Ag$_7$Cd in #65 was studied in PBEsol, where its longest Ag–X distance (X = first-shell neighbor) equals 2.909 angstrom. Within rev-vdW-DF2, B$_2$Te$_5$ in #87 is found to have an atomic volume of 27 Å³ per atom. GeTiO$_3$ in #221 was studied in PBE, where its calculated bandgap energy equals 2.0 eV. Within optB86b-vdW, a sheet of Sn2ZrPtS4Se4 (+3% uniaxial strain in its plane, at right angles to a shortest lattice vector) is found to have an ionization potential of 6.1 eV. FePt6C3 in Cm was studied in PBE, where its total magnetic moment per atom equals 0.2 μB per atom. PdNi$_3$SiGe$_3$ in #6 (+1.2% uniaxial strain along [100]) was studied in LDA, where its lattice constant a equals 5.394 angstrom, its lattice constant b equals 3.393 angstrom, its lattice constant c equals 5.794 angstrom, its calculated density equals 8.277 g cm⁻³, its mean nearest-neighbour distance equals 2.331 angstrom and its shortest bond length from Ni to its first coordination sphere equals 2.273 angstrom. HgZnSeTe in #160 (-2% biaxial strain in the (10-10) plane) was studied in SevenNet-l3i5 (machine-learned potential) (remark: without LO-TO splitting), where its top zone-centre optical mode equals 169 cm^-1. Within PBEsol, TaVCN in #160 is found to have an E$_f$ of -0.9 eV per atom. Within PBEsol, CdZnS2 in Pm (+1.5% biaxial strain in the (001) plane, other dimensions held) is found to have a calculated direct band gap of 1.222 eV. Within PBE, WHf2SiO8 in P3m1 (at 8 GPa) is found to have a calculated bandgap energy of 0.0 eV. Within vdW-DF-cx, VMoCl$_6$ in #162 is found to have a density of electronic states g(E) within roughly 0.2 eV on either side of the Fermi level of 0.632 states/eV per atom, a near-E$_F$ spin polarization of 79.67 % and a largest atomic spin magnetic moment of 1.719 Bohr magnetons. CaSnZr$_2$S$_6$ in #123 was studied in SevenNet-l3i5 (machine-learned potential), where its E$_f$ equals -1.1 eV per atom.